r2SCAN+rVV10 run on lithium trifluoromethanesulfonate in No. 14 finished: computed monolayer energy gap = 7.40 eV, computed minimum vertical band gap of the free-standing layer = 7.41 eV
HSE run on diamond cubic silicon in No. 227, gold-boron pair (AuSi–BSi) finished: association energy (positive if bound) for Au_Si¹⁺ + B_Si¹⁻ + h⁺ ⇌ (Au_Si-B_Si)¹⁺ = 0.56 eV, association energy (positive if bound) for Au_Si¹⁺ + B_Si¹⁻ ⇌ (Au_Si-B_Si)⁰ = 0.30 eV, association energy (positive if bound) for Au_Si⁰ + B_Si¹⁻ ⇌ (Au_Si-B_Si)¹⁻ = -0.07 eV, association energy (positive if bound) for Au_Si¹⁻ + B_Si¹⁻ ⇌ (Au_Si-B_Si)²⁻ = -0.52 eV
HSE run on Bi2GeO5 in Cmc21, O vacancy, site 8b at 0.25 0.01 0.72 (remark: further charges may be stable) finished: trap level Et − Ev (2+/0) = 2.63 eV, trap depth Ec − Et (2+/0) = 1.16 eV
r2SCAN with HSE06 band edges run on BaBPO5 in P3221, K on Ba's site (remark: further charges may be stable) finished: ZPL (e⁻ capture at q = 0) = 6.11 eV, relaxation energy for electron capture in charge state 0 = 1.36 eV, average phonon energy for electron capture in charge state 0 = 80 meV, lower bound on the electron–phonon coupling strength (Huang–Rhys S) for electron capture at defect charge 0 = 17.0, classical ΔEb for nonradiative electron capture at charge 0 = 4.14 eV, emission peak energy for radiative electron capture in charge state 0 = 4.75 eV